DFT results

La2PtCuGe2 (P-6m2) by r2SCAN (remark: doubtful) → ρ_0 × λ (∥ c) 180.2 10⁻¹⁶ Ω m²
CdBe4S4Se (I-4m2) by r2SCAN (remark: without LO-TO splitting) → top zone-centre optical mode 628 cm-1
Ag2InF5 (Immm) by LDA → cell volume per atom 13.9 Å³ per atom
Cs2SrF4 (I4/mmm), +1% isotropic strain within the (001) plane by r2SCAN+rVV10+SOC → calculated lowest direct band-gap energy E_dir 6.400 eV